In the lab, Ga2Te3 (α, cubic, F-43m) shows a hole mass of 0.23 m_e. According to r²SCAN+rVV10, monoclinic Ga2Te3 (C2/m, No. 12) has a hole effective mass along the b axis of 0.16 m₀, a mh at 3° to [001] of 2.8 m₀ and a hole effective mass at 3 degrees from the direction perpendicular to the bc plane of 12 m₀.